Computed values

With r2SCAN, we obtain for V12FeGa3 (Pmmm) a mean Bader basin volume (V) of 12.0 Å³, a mean Bader basin volume (Fe) of 16.1 Å³ and a mean Bader basin volume (Ga) of 17.0 Å³. Calculations on TiIrCuZn (I-4m2) with r2SCAN yield a mean Bader basin volume (Ti) of 9.3 Å³, a mean Bader basin volume (Ir) of 21.0 Å³, a mean Bader basin volume (Cu) of 12.5 Å³ and a mean Bader basin volume (Zn) of 11.8 Å³. With r2SCAN, we obtain for AgNi2S3 (P-3m1) a mean Bader basin volume (Ag) of 18.9 Å³, a mean Bader basin volume (Ni) of 10.2 Å³ and a mean Bader basin volume (S) of 19.5 Å³. Calculations on C20H14BN (P21) with r2SCAN+rVV10 yield a mean Bader basin volume (C) of 11.2 Å³, a mean Bader basin volume (H) of 6.4 Å³, a mean Bader basin volume (B) of 2.8 Å³ and a mean Bader basin volume (N) of 12.5 Å³. Calculations on Y3Ag2Ga9 (Immm) with r2SCAN yield a mean Bader basin volume (Y) of 16.5 Å³, a mean Bader basin volume (Ag) of 20.4 Å³ and a mean Bader basin volume (Ga) of 19.3 Å³. Calculations on La2NBr2F (Ibam) with r2SCAN yield a mean Bader basin volume (La) of 20.4 Å³, a mean Bader basin volume (N) of 14.4 Å³, a mean Bader basin volume (Br) of 32.8 Å³ and a mean Bader basin volume (F) of 13.0 Å³. Calculations on Ti2PtSi2 (C2/m) with r2SCAN yield a mean Bader basin volume (Ti) of 10.8 Å³, a mean Bader basin volume (Pt) of 22.2 Å³ and a mean Bader basin volume (Si) of 15.8 Å³. Calculations on Sc3Ni7B2 (R-3m) with r2SCAN yield a mean Bader basin volume (Sc) of 10.7 Å³, a mean Bader basin volume (Ni) of 13.6 Å³ and a mean Bader basin volume (B) of 7.8 Å³. Calculations on Na2I3Br6 (C2/c) with r2SCAN+rVV10 yield a mean Bader basin volume (Na) of 9.5 Å³, a mean Bader basin volume (I) of 41.6 Å³ and a mean Bader basin volume (Br) of 38.9 Å³. With r2SCAN, we obtain for Ce6CdSi2S14 (P3) a mean Bader basin volume (Ce) of 20.0 Å³, a mean Bader basin volume (Cd) of 15.8 Å³, a mean Bader basin volume (Si) of 5.4 Å³ and a mean Bader basin volume (S) of 27.4 Å³. Calculations on Li2SrCdCl6 (C2/c) with r2SCAN+rVV10 yield a mean Bader basin volume (Li) of 3.7 Å³, a mean Bader basin volume (Sr) of 18.7 Å³, a mean Bader basin volume (Cd) of 16.4 Å³ and a mean Bader basin volume (Cl) of 34.2 Å³. With r2SCAN, we obtain for Fr2RbAmF6 (R-3m) a mean Bader basin volume (Fr) of 43.5 Å³, a mean Bader basin volume (Rb) of 24.9 Å³, a mean Bader basin volume (Am) of 18.2 Å³ and a mean Bader basin volume (F) of 18.6 Å³. Calculations on Nb6Ru2Al (C2/m) with r2SCAN yield a mean Bader basin volume (Nb) of 15.9 Å³, a mean Bader basin volume (Ru) of 20.8 Å³ and a mean Bader basin volume (Al) of 11.2 Å³. Calculations on Ba2GeS5 (Cm) with r2SCAN+rVV10 yield a mean Bader basin volume (Ba) of 27.1 Å³, a mean Bader basin volume (Ge) of 13.1 Å³ and a mean Bader basin volume (S) of 29.6 Å³. Calculations on MgCuAuIn (F-43m) with r2SCAN yield a mean Bader basin volume (Mg) of 5.8 Å³, a mean Bader basin volume (Cu) of 17.4 Å³, a mean Bader basin volume (Au) of 26.8 Å³ and a mean Bader basin volume (In) of 18.8 Å³. With r2SCAN, we obtain for Y5ZrP6 (C2/m) a mean Bader basin volume (Y) of 14.8 Å³, a mean Bader basin volume (Zr) of 14.2 Å³ and a mean Bader basin volume (P) of 29.3 Å³. Calculations on C7H13NO8 (P2_1) with r2SCAN+rVV10 yield a mean Bader basin volume (C) of 6.2 Å³, a mean Bader basin volume (H) of 3.9 Å³, a mean Bader basin volume (O) of 16.5 Å³ and a mean Bader basin volume (N) of 12.2 Å³. With r2SCAN, we obtain for C14 Laves phase Li2Ca (P63/mmc) a mean Bader basin volume (Li) of 4.9 Å³ and a mean Bader basin volume (Ca) of 55.2 Å³. Calculations on C14H14Br2N6O (P-1) with r2SCAN+rVV10 yield a mean Bader basin volume (C) of 9.1 Å³, a mean Bader basin volume (H) of 5.5 Å³, a mean Bader basin volume (O) of 20.4 Å³, a mean Bader basin volume (N) of 14.6 Å³ and a mean Bader basin volume (Br) of 36.8 Å³. With r2SCAN, we obtain for HfMn3Pd12 (P4/mmm) a mean Bader basin volume (Hf) of 12.1 Å³, a mean Bader basin volume (Mn) of 11.0 Å³ and a mean Bader basin volume (Pd) of 16.4 Å³. Calculations on ZnAs (Pbca) with r2SCAN yield a mean Bader basin volume (Zn) of 14.9 Å³ and a mean Bader basin volume (As) of 24.0 Å³. With r2SCAN, we obtain for Ba2NiZn6 (P-3m1) a mean Bader basin volume (Ba) of 28.5 Å³, a mean Bader basin volume (Ni) of 17.9 Å³ and a mean Bader basin volume (Zn) of 22.7 Å³. With r2SCAN, we obtain for LiH3F4 (R-3c) a mean Bader basin volume (Li) of 3.1 Å³, a mean Bader basin volume (H) of 0.8 Å³ and a mean Bader basin volume (F) of 14.8 Å³. Calculations on Ba2AuGa4Ge3 (P-4m2) with r2SCAN yield a mean Bader basin volume (Ba) of 26.0 Å³, a mean Bader basin volume (Au) of 26.8 Å³, a mean Bader basin volume (Ga) of 19.1 Å³ and a mean Bader basin volume (Ge) of 24.6 Å³. Calculations on Na2SrGdF8 (I-4m2) with r2SCAN yield a mean Bader basin volume (Na) of 8.3 Å³, a mean Bader basin volume (Sr) of 15.9 Å³, a mean Bader basin volume (Gd) of 13.5 Å³ and a mean Bader basin volume (F) of 15.4 Å³. Calculations on Sr2PtAu2 (C2/m) with r2SCAN yield a mean Bader basin volume (Sr) of 19.7 Å³, a mean Bader basin volume (Pt) of 29.6 Å³ and a mean Bader basin volume (Au) of 32.2 Å³. Calculations on Ca6Mg5Ga (Immm) with r2SCAN yield a mean Bader basin volume (Ca) of 17.7 Å³, a mean Bader basin volume (Mg) of 41.0 Å³ and a mean Bader basin volume (Ga) of 47.5 Å³. Calculations on Na4Tl3CoO8 (R-3m) with r2SCAN yield a mean Bader basin volume (Na) of 8.1 Å³, a mean Bader basin volume (Tl) of 15.8 Å³, a mean Bader basin volume (Co) of 8.0 Å³ and a mean Bader basin volume (O) of 13.9 Å³. With r2SCAN, we obtain for Y4CNS2 (P2/m) a mean Bader basin volume (Y) of 14.2 Å³, a mean Bader basin volume (C) of 20.3 Å³, a mean Bader basin volume (N) of 17.9 Å³ and a mean Bader basin volume (S) of 25.8 Å³. With r2SCAN+rVV10, we obtain for BaSrGaGeN (P2_1/m) a mean Bader basin volume (Ba) of 27.2 Å³, a mean Bader basin volume (Sr) of 20.6 Å³, a mean Bader basin volume (Ga) of 19.3 Å³, a mean Bader basin volume (Ge) of 37.5 Å³ and a mean Bader basin volume (N) of 19.1 Å³. Calculations on AgAuIn2S4 (I-42m) with r2SCAN+rVV10 yield a mean Bader basin volume (Ag) of 21.9 Å³, a mean Bader basin volume (Au) of 25.7 Å³, a mean Bader basin volume (In) of 19.0 Å³ and a mean Bader basin volume (S) of 26.6 Å³. With r2SCAN+rVV10, we obtain for SrBiSe2F (P4/nmm) a mean Bader basin volume (Sr) of 17.5 Å³, a mean Bader basin volume (Bi) of 24.6 Å³, a mean Bader basin volume (Se) of 34.2 Å³ and a mean Bader basin volume (F) of 13.8 Å³.